Task: estimate the r2SCAN with HSE06 band edges result for a Sm-on-Lu substitution in Fr3Lu(PO4)2 (P-3m1, No. 164) (growth conditions giving the lowest defect formation energy) (remark: Its formation energy is below zero at every Fermi level, so either the crystal takes up this defect in bulk, or a competing phase that would limit it isn't listed).
Answer: E_f(q = 0, EF = E_VBM) -0.16 eV

Task: estimate the r2SCAN+rVV10 with HSE06 band edges result for an As-on-Te substitution in α-germanium telluride (growth conditions giving the lowest defect formation energy).
Answer: E_f(q = 0, EF = E_VBM) 0.47 eV and E_f(q = -1, EF = E_VBM) 0.47 eV